Calculated properties

According to r2SCAN, NbCa₆O₈ in Fm3̄m, no. 225 (bands: r2scan) has a width W of the frontier d bands of 0.75 eV, a strongest hopping in the frontier d bands of 0.073 eV and a spread of the frontier d orbitals' levels of 0.00 eV.